First-principles data

Sr2Pt4AlSi3 (space group No. 115), neutral Pt-site vacancy (VPt) (site 1 of 3), 30-atom cell by HSE => density of states N(E) averaged over approximately EF ± 0.4 eV 0.410 states/eV per atom
SrPdAu4 (space group P-6m2), Hf substituting for Sr, 1 in 6 by r²SCAN => density of states N(E) averaged over approximately EF ± 0.4 eV 0.363 states/eV per atom
Cd3SnSe4 (space group P4/mmm), neutral Se vacancy (next to 2 Cd and 4 Sn), 32-atom cell by r²SCAN => density of states N(E) averaged over approximately EF ± 0.4 eV 0.143 states/eV per atom
CoNi3Al2 (space group No. 99), substitutional Ga on the Al site (GaAl) (next to 4 Co and 4 Ni), 1 in 8 by r²SCAN => density of states N(E) averaged over approximately EF ± 0.4 eV 0.612 states/eV per atom, spin polarization around the Fermi energy -15.70 %, highest spin moment of any atom 1.654 μ_B
ordered In0.75Ga0.25Te (space group No. 65) by r²SCAN => density of states N(E) averaged over approximately EF ± 0.4 eV 0.408 states/eV per atom
Fe3Ga (space group I4/mmm) by DFT-LDA => density of states N(E) averaged over approximately EF ± 0.4 eV 1.132 states/eV per atom, spin polarization around the Fermi energy -11.30 %, highest spin moment of any atom 2.294 μ_B; vs experiment: Fe3Ga (Fm-3m): ordered moment 1.5 μB (for Fe, 298 K, site A)
Ti5Ru4Ga (space group No. 123) by r²SCAN => density of states N(E) averaged over approximately EF ± 0.4 eV 0.538 states/eV per atom
ScPt4Al3 (space group No. 166), neutral Sc-site vacancy (VSc), 32-atom cell by HSE => density of states N(E) averaged over approximately EF ± 0.4 eV 0.277 states/eV per atom